Calculated properties

gaseous Hf2(C6H15NSi)2(NMe2)4 in the saturated vapor over solid Hf2(C6H15NSi)2(NMe2)4 (C6H15NSi has SMILES CC[Si]([N-2])(CC)CC), molecular crystal, space group P21/c, 2 formula units per primitive cell, hypothetical packing copied from the Ti analogue
functional: rev-vdW-DF2
remark: this method missed its lab check on differences between like compounds; melting and decomposition are ignored; this method overstates metal-organics' vapor pressures, on average over tenfold; this functional's sublimation energies depend on the pseudopotentials
mole fraction at the temperature giving a vapor pressure of 1 Torr: 1

BP (F-43m) with 3.12% of the B atoms replaced by C (1.3×10²¹ cm⁻³), periodic array of neutral dopants, at the undoped r2SCAN lattice
functional: r2SCAN
remark: not checked against measurements
change in the Fermi level's height above the CBM on including SOC (rigid bands of the undoped host filled with as many electrons): 0.000 eV

glassy LaAlO₃, reaction Al-O + NH3 → Al-NH2 + H-O of one molecule with one Al-O bond, at one 1.79 Å bond picked as typical, with the attacked Al bonded to 4 O, and the leaving O to 2 Al and 1 La at angles of 93° and 126° to the bond
functional: transition-state theory on r2SCAN+rVV10
remark: not checked against measurements; a learned potential made the glass; other bonds change too; the search is unsure in glasses with a metal; includes the molecule's move from another atom, where it may react more easily; the attacked bond doesn't fully break; no tunnelling or back reaction
decadic logarithm of the rate coefficient in s⁻¹ for a molecule in the site neighbouring the bond at 400 °C: 5.2
decadic logarithm of the rate coefficient in s⁻¹ for a molecule in the site neighbouring the bond at 900 °C: 8.8

(001) surface of monoclinic HfO₂, hydroxylated with 7.6 bridging OH per nm², reaction O-TaCl4* + H2O → O-TaCl3(OH)* + HCl (co-reactant's ligand exchange; following O-H* + TaCl5 → O-TaCl4* + HCl; the grafted Ta is bonded to two O of the surface), 1.06 nm² cell
functional: transition-state theory on RPBE//r2SCAN+rVV10
remark: r2SCAN+rVV10 missed its lab check on barriers; a higher saddle may lie on the way; the barrier may be largely the molecule's release from another site
log10 reaction rate (s⁻¹ per free site, from the gas, 1 Torr, 300 °C): 0.8
log10 reaction rate (s⁻¹ per free site, from the gas, 1 Torr, 400 °C): 1.3
log10 of the rate constant (s⁻¹) for reaction from the adsorbed state at 100 °C: 4.1
log10 of the rate constant (s⁻¹) for reaction from the adsorbed state at 200 °C: 6.3
log10 of the rate constant (s⁻¹) for reaction from the adsorbed state at 300 °C: 7.7
log10 of the rate constant (s⁻¹) for reaction from the adsorbed state at 400 °C: 8.7

amorphous In-Ga-Zn-O (In:Ga:Zn = 1:3:2), O atom (bonded to 1 Ga and 2 Zn; to 1 In, 1 Ga and 2 Zn without the defect; 2.88 Å from the defect) at an O vacancy (charge 0; the missing O was bonded to 1 In, 1 Ga and 2 Zn; nearest metals In at 1.5 Å, Zn at 1.8 Å, Ga at 2.0 Å, Zn at 2.5 Å and Ga at 3.6 Å)
functional: r2SCAN
remark: not checked against measurements; a learned potential made the glass; with the core hole its sign may differ
initial-state ΔBE(O 1s) vs. the O mean in the defect-free film: -0.07 eV
initial-state ΔBE(O 1s) vs. the same atom without the defect: 0.11 eV

α-cristobalite SiO₂(101) surface with 4.9 single silanol groups per nm², band of the antisymmetric Si-C stretch of CH3 bonded to Si (mixed with the rock of CH3 bonded to Si; one mode per cell) at the reacting site before the step O-SiMe3* + MgCp2 → O-Mg(C5H5)* + Si(C5H5)Me3 (earlier: SiMe3(NMe2) binds at O-H and loses NMe2 as HNMe2), 1.6 nm² cell
functional: r2SCAN+rVV10
remark: less sure, as it couples to atoms that were held
portion of the band attributable to the stated motion: 43 %

unsupported 6-cation-layer Hf₀.₅Zr₀.₅O₂ (1̄11) slab cleaved from the monoclinic P21/c phase, Hf and Zr in alternate planes, with 2 H2O taken up on each face, doped with 1 La for Hf and 1 interstitial H per 44 Å² cell, dopants in the middle layers
functional: r2SCAN+rVV10
remark: not checked against measurements; sensitive to the arrangement of H
mean Δ bond vector, doped vs undoped, cation layer 1 from the face with the higher undoped vacuum level: 0.08 Å
mean Δ bond vector, doped vs undoped, cation layer 2 from the face with the higher undoped vacuum level: 0.15 Å
mean Δ bond vector, doped vs undoped, cation layer 3 from the face with the higher undoped vacuum level: 0.26 Å
mean Δ bond vector, doped vs undoped, cation layer 4 from the face with the higher undoped vacuum level: 0.08 Å
mean Δ bond vector, doped vs undoped, cation layer 5 from the face with the higher undoped vacuum level: 0.03 Å
mean Δ bond vector, doped vs undoped, cation layer 6 from the face with the higher undoped vacuum level: 0.02 Å

Lu on W's site in free-standing monolayer 2H-WSe2
functional: rev-vdW-DF2
remark: not checked against measurements
formation energy of the neutral defect relative to bulk hcp Lu and bulk bcc W: -0.03 eV

•Ga≡N3 defect near the interface of SiO₂ on polar-face Al₀.₂₅Ga₀.₇₅N, 0.6 Å into the Al0.25Ga0.75N from interface 1, the metal face, (0001), of Al0.25Ga0.75N against SiO2, total charge 0, reaction: among the atoms of Ga-H + H2O, a step that breaks Ga-H, Ga-O and O-H and forms Al-O, Ga-O and H-H
functional: HSE06 + transition-state theory with a kT/h prefactor
remark: one path at one site in one model; a more direct path may be much lower; may include a change elsewhere in the stack; not checked against measurements
log10 k_f (k_f in s⁻¹, ZPE-corrected) at 125 °C: -2.0
log10 k_f (k_f in s⁻¹, ZPE-corrected) at 400 °C: 4.3
decadic logarithm of the ZPVE-corrected rate constant of the reverse reaction in s⁻¹ at 125 °C: 9.9
decadic logarithm of the ZPVE-corrected rate constant of the reverse reaction in s⁻¹ at 400 °C: 11.4

1L-GeTe in the SnS-type phase, in a form that is relaxed from a start with the two planes slid opposite ways, and the metals close together between the chalcogens, on the polar form's lattice
functional: r2SCAN
remark: not checked against measurements; the gap closes, so it's sensitive to the k-mesh
ΔE vs. the polar structure: -7.88 meV per 4-atom cell

clean GaN(101̄0) surface, ordered monolayer of the thiol C4H10S (R-SH → RS* + H*, R = butyl, H* on a surface anion), 2.43 molecules per nm², 2 per cell
functional: BEEF-vdW on rev-vdW-DF2 geometries
remark: this kind of calculation missed its lab check; such changes were mostly too negative
Φ_coated − Φ_uncoated (step in E_vac at zero band bending): -0.77 eV

the reaction MoCl5* + Al* → MoCl4* + AlCl* on Mo(321) precovered with 5.4 Al per nm², 1.11 nm² cell
functional: harmonic transition-state theory on r2SCAN+rVV10//rev-vdW-DF2
remark: the same calculation in rev-vdW-DF2 missed its lab check on clean surfaces' barriers; it may split as it lands; may be too fast, as any rise to the separated fragments isn't counted
log10 k_fwd (s⁻¹ per site, unit coverages) at 200 °C: 10.9
log10 k_fwd (s⁻¹ per site, unit coverages) at 300 °C: 11.3
log10 k_fwd (s⁻¹ per site, unit coverages) at 400 °C: 11.6

ligand redistribution WO(CH₃)₃F(g) + Al(CH₃)₃(g) → WO(CH₃)₄(g) + Al(CH₃)₂F(g)
functional: transition-state theory with Eckart tunneling on r2SCAN-D4//ωB97X-D3(BJ)
remark: not checked against measurements; a lower saddle may exist; overstated, as the saddle lies below the reactants
log10 k_HPL at 100 °C (k in cm³/molecule/s): -15.0
log10 k_HPL at 200 °C (k in cm³/molecule/s): -15.0
log10 k_HPL at 300 °C (k in cm³/molecule/s): -15.0
log10 k_HPL at 400 °C (k in cm³/molecule/s): -15.0

Al4 As1 Sb3 [#215], P(Al), an ordered alloy
functional: HSE06
remark: a charge may not be stable
most positive thermodynamically stable charge state: 2 e

clean Al(110) + 4.4 O/nm², recoil ejection of AlO from the surface, kick along the outward normal to the group AlO as a whole with ligands that it shared with its neighbours, which has 1 Al-Al, 3 Al-O and 1 O-Al bonds to the surface and whose Al lies 0.94 Å below the highest atom, 0.90 nm² cell at 0 K, one trajectory after a recoil of 11.85 eV, the departing fragment being the kicked atoms with any ligands that hung on them, less any that have broken away
functional: r2SCAN molecular dynamics
fragment magnetic moment from atomic-sphere integration, t = 108.25 fs: 0.00 μ_B
fragment magnetic moment from atomic-sphere integration, t = 178.38 fs: 0.00 μ_B
fragment magnetic moment from atomic-sphere integration, t = 206.05 fs: 0.04 μ_B
fragment magnetic moment from atomic-sphere integration, t = 235.59 fs: 0.00 μ_B
fragment magnetic moment from atomic-sphere integration, t = 259.22 fs: 0.00 μ_B

amorphous Ga-Zn mixed oxide with a molar Ga-to-Zn ratio of 1:1, O atom (bonded to 2 Ga and 1 Zn; 3.25 Å from the defect) at an O vacancy (charge 0; the missing O was bonded to 2 Ga and 1 Zn; nearest metals Ga at 1.4 Å, Zn at 1.8 Å, Ga at 2.0 Å, Zn at 3.1 Å and Zn at 3.2 Å)
functional: LAK on r2SCAN geometries
remark: such values missed their lab check; a learned potential made the glass
C_Q(¹⁷O): -3.00 MHz

CoCl₂(101̄4) with a single CoCl₂ unit added, reaction Co* + Cl* + H2(g) → CoH* + HCl(g) at the added Co atom (originally bonded to 4 Cl), 1.49 nm² cell
functional: HSE06-D3(BJ)//r2SCAN+rVV10
remark: not checked against measurements
reaction energy of ligand uptake: 1.42 eV

NO on Se's site in free-standing monolayer InSe
functional: r2SCAN+rVV10
remark: such values missed their lab check
(0/1-) thermodynamic transition level above the valence band edge: 0.94 eV
(0/1-) thermodynamic transition level below the conduction band edge: 1.13 eV
defect level ε(0/-1) with respect to the vacuum level: -5.33 eV

amorphous Ga-Zn oxide (Ga:Zn = 2:1), O atom (bonded to 1 Ga and 2 Zn; 2.74 Å from the defect) at an O vacancy with one H 4.1 Å away (charge -1; as H on metal; the missing O was bonded to 2 Ga and 1 Zn; the metals nearest to the vacant site are Zn at 1.3 Å, Ga at 1.4 Å, Ga at 2.5 Å, Ga at 3.3 Å and Ga at 3.7 Å)
functional: r2SCAN
remark: such values missed their lab check; a learned potential made the glass; metals trap two of the electrons; includes a lasting rearrangement of the glass
C_Q(¹⁷O): 5.03 MHz
quadrupolar asymmetry parameter η_Q: 0.31

reactant complex of the gas-phase ligand exchange MoCp2Cl2 + AlH3 → MoHCpCl2 + AlH2Cp, singlet
functional: ωB97X-D3(BJ)
molar entropy at 298 K and 1 bar referenced to the isolated reactants: -158.6 J/(mol K)
length of the additional Cl-Al bond between the two reactants: 2.34 Å
bond order (Mayer) of the additional Cl···Al bonding interaction between the reactants: 0.57
total Hirshfeld charge of the reactant 1 fragment: 0.36 e

the gas-phase dissociative ionization e⁻ + Y(NMe2)3 → Y(NMe2)2 + NMe2⁺ (rearranged) + 2 e⁻
functional: B2GP-PLYP-D3(BJ)//ωB97X-D3(BJ)
remark: not checked against measurements
thermochemical reaction threshold ΔE(0 K): 9.27 eV

hydroxylated wurtzite ZnO(0001) surface with a bridging OH density of 5.6 nm⁻², reaction O-H* + In(acac)3 → O-In(acac)2* + Hacac (first ligand exchange), 1.08 nm² cell
functional: r2SCAN+rVV10
remark: the polar slab has an unscreened field
ZPE contribution to the overall reaction energy, with reactants and products both at infinite separation: 0.02 eV

rutile MgF2 [P42/mnm], Ir on Mg's site
functional: r2SCAN with HSE06 band edges
remark: spin-orbit coupling matters here, and is left out; less sure for a partly filled d or f shell; a charge may not be stable; an unsure finite-size correction; the host's gap may be too narrow
(2-/3-) thermodynamic transition level above the valence band edge: 9.34 eV
(2-/3-) thermodynamic transition level below the conduction band edge: 0.12 eV

gallium-doped ZrO₂ in the polar Pca2_1 phase, Ga on 6.25% of cation sites with compensating V_O on 1.56% of O sites, (001) film at -3% biaxial strain, one quasi-random Zr30Ga2O63 cell, uniform polarization reversal with oxygen crossing the cation planes, through Pbcm
functional: r2SCAN+rVV10
remark: this method missed its lab check; real films switch at far lower fields
intrinsic coercive field for forward switching, from the steepest slope of the energy path: 12.0 MV/cm
intrinsic coercive field for backward switching, from the steepest slope of the energy path: 9.5 MV/cm

InGaZnO4 [P2/m], N on O's site next to Zn on Ga's site, with its cations ordered, on the O site with 2 Ga + 2 Zn neighbours at a mean 1.99 Å, net spin 2 μB at charge +2 and 1 μB at charge +1, in a metastable form at charge +1
functional: HISS + one-dimensional multiphonon theory with HSE06 coupling
remark: one charge is never the lowest (negative U); depends on where the coupling is taken; such values missed their lab check badly, and real capture can be far faster
hole-capture cross section of the +1 charge state at 300 K, direct multiphonon process: 1.1e-22 cm²

acid hydrolysis of the Si-O bond in Si(OH)₂F-OH by aqueous H₃O⁺, 3 further explicit waters, etchant at 1 mol/L, associative path
functional: DLPNO-CCSD(T)/CBS//B3LYP-D4 plus ωB97M-V/SMD solvation
remark: this method missed its lab check; probably too high, as the hydronium must stay beside the bond
relative Gibbs energy of the pre-reactive complex (25 °C, separated reactants as zero): 31.8 kJ/mol
G_rel of the 1st intermediate (adduct, T = 25 °C, referenced to separated reactants): 67.3 kJ/mol
G_rel of intermediate 2 (adduct, 25 °C, reference: reactants at infinite separation): 64.0 kJ/mol
Gibbs energy ΔG at 25 °C of the third intermediate (an adduct) referenced to infinitely separated reactants: 66.3 kJ/mol
G(TS4) − G(separated reactants) for Si-O cleavage at 25 °C: 68.2 kJ/mol
ΔG of the product complex vs. separated reactants (25 °C): 29.8 kJ/mol

Si0.5Ge0.5(100)-(2×1), with one F on each dimer atom, etch step F2(g) → F (on a further Si) + F (on the site's own Si), with the surface's Ge-Si and Si-Ge parted (the first reaction of F2 near the Si-Si back bond of (*Ge)(*Si)SiF2; once the site has reacted with 1 F2), at a site with one Si that starts bonded to F at 1.59, F at 1.59, Si at 2.34 and Ge at 2.38 Å, 1.22 nm² cell
functional: r2SCAN+rVV10
remark: one random arrangement of the alloy
change in outward dipole moment per cell from the initial surface to the adsorbed products: 0.14 e Å

amorphous In-Ga-Zn oxide (In:Ga:Zn = 3:2:1), In atom (bonded to 5 O; 3.70 Å from the defect) at an O vacancy (charge 0; the missing O was bonded to 1 In, 1 Ga and 1 Zn; nearest metals Zn at 1.6 Å, Ga at 1.6 Å, In at 2.2 Å, Ga at 3.2 Å and Ga at 3.7 Å)
functional: r2SCAN
remark: not checked against measurements; a learned potential made the glass; with the core hole its sign may differ
initial-state ΔBE(In 1s) vs. the In mean in the defect-free film: 0.14 eV
initial-state ΔBE(In 1s) vs. the same atom without the defect: 0.07 eV

monoclinic ZrO₂, nearest-neighbor Sc(Zr)–Y(Zr) pair, charge -1, spin 1/2, about C1 symmetry, nucleus: Zr with 7 O at 2.06 to 2.19 Å, 2.18 Å from the atom with the most spin
functional: HSE06
remark: this charge is never the stable one; the isotropic part is numerically unsure by about 3 MHz; the isotropic part lacks core polarization
smallest-magnitude principal value of the ⁹¹Zr hyperfine tensor: 9.74 MHz
zirconium-91 principal hyperfine coupling (intermediate in magnitude): 10.6 MHz
⁹¹Zr principal hyperfine coupling constant of largest magnitude: 12.1 MHz

amorphous Ga-Zn mixed oxide with a molar Ga-to-Zn ratio of 1:2, O atom (bonded to 1 Ga and 3 Zn; to 4 Zn without the defect; 3.75 Å from the defect) at interstitial H (charge +1; as a hydroxyl; nearest metals Zn at 2.3 Å, Zn at 2.4 Å, Ga at 2.6 Å, Zn at 2.7 Å and Zn at 3.1 Å)
functional: r2SCAN
remark: such values missed their lab check; a learned potential made the glass; includes a lasting rearrangement of the glass
C_Q(¹⁷O): -2.14 MHz
quadrupolar asymmetry parameter η_Q: 0.30

amorphous In-Ga mixed oxide with a molar In-to-Ga ratio of 1:2, O vacancy holding one H (charge 0; as H on metal; the missing O was bonded to 3 Ga; nearest metals Ga at 1.6 Å, Ga at 2.2 Å, Ga at 2.6 Å, Ga at 2.8 Å and Ga at 3.1 Å)
functional: HSE06
remark: not checked against measurements; a learned potential made the glass; a separate and much higher structure than the next lower charge's
energy with respect to the mean of the two adjacent charge states (positive means this state is never stable): 1.79 eV

reaction Pt(Cp)* + O* → Pt* + cyclo[CH(O)CHCHCHCH]* on Pt(111)
functional: RPBE//rev-vdW-DF2
remark: the saddle is only one stage's, and another may be higher; a much lower path may exist; DFT didn't follow the whole path
barrier height from the separately adsorbed reactants: 1.87 eV